Calculated properties

YSe2 [P4/nmm] | DFT-r2SCAN | reflectance (450 nm) 18 % | reflectance (550 nm) 26 % | reflectance (633 nm) 49 % | reflectance (650 nm) 53 %